Simulation summary

orthorhombic FeTeSe in Pmn21, -0.75% [010] uniaxial strain | GGA-PBEsol | wavenumber of the lowest-lying optical phonon at the Brillouin zone centre (negative if imaginary): 123.7 cm⁻¹
rock-salt CsBr in Fm-3m | WC | calculated minimum direct band gap: 4.433 eV; vs experiment: CsBr (Pm-3m): band gap 7.3 eV
zinc-blende ZnS in F-43m | HSEsol | calculated minimum direct band gap: 3.232 eV; vs experiment: band gap 3.6 eV (β, 0 K)
monoclinic SnGe3Se4 in Pm, sheared by +1.12% between the [010] and [001] axes | DFT-LDA | hole conductivity effective mass (directional harmonic mean): 0.351 m0 | E_strained − E_unstrained: 0.121 meV per atom | τ_shear: 0.152 GPa
Mg2FeIrO6 in P21/c | PBE+U | atomic volume: 10.3 Å3/atom
tetragonal Pb2ZrTiO6 in P4mm, biaxially strained by -0.5% in the (001) plane | DFT-LDA | a: 3.947 Å | lattice constant c: 8.349 Å | ρ: 8.292 g/cc | mean NN distance: 2.053 Å | minimum distance from Zr to its nearest neighbors: 1.972 Å | maximum first-shell Zr–neighbour separation r_max: 2.031 Å
tetragonal TaTiC2 in P4/mmm | GGA-PBE | ΘD (elastic): 696.3 K
orthorhombic Na2NiO2 in Immm, +1% [100] uniaxial strain | GGA-PBEsol | maximum first-shell Ni–neighbour separation r_max: 1.880 Å | mean transverse strain ε_trans: -0.183 %
CoNiSi4 in P4/mmm, -1.5% biaxial strain in the (001) plane | GFN1-xTB (tight binding) | atomic volume: 14.1 Å3/atom
tetragonal Ga2AlP3 in I-4m2, (001) plane strained biaxially by +1.5%, remaining dimensions unchanged | MACE-MPA-0 (machine-learned potential) (remark: without LO-TO splitting) | highest Γ-point phonon frequency: 412 cm⁻¹
trigonal SnZr2CGe2 in P3m1 | rev-vdW-DF2 | ρ: 5.843 g/cc | mean NN distance: 2.443 Å | a: 3.307 Å | lattice constant c: 13.75 Å | mean distance between the Zr site and its first-shell neighbors: 2.537 Å
trigonal Ni2NBr in P3m1, pressure: 5 GPa | revPBE | electronic density of states near the Fermi level (within about 0.2 eV): 1.036 states/eV per atom
orthorhombic AlOF in Pmmn | PBE+D3(BJ) | static εr: 6.2
monoclinic GeSiO4 in C2 | PET-OMat-S (machine-learned potential) | atomic volume: 16.3 Å3/atom
YAl2Si2 in P-3m1, at 8 GPa | r²SCAN (remark: without LO-TO splitting) | highest Γ-point phonon frequency: 427 cm⁻¹
tetragonal Cu2Co2AsSb in P4mm, uniaxial ε_[110] = +1.5%, ε⊥ = 0 | GGA-PBEsol | electronic density of states near the Fermi level (within about 0.2 eV): 0.851 states/eV per atom | spin polarization near EF: 4.38 % | maximum atom-resolved spin moment: 0.054 μ_B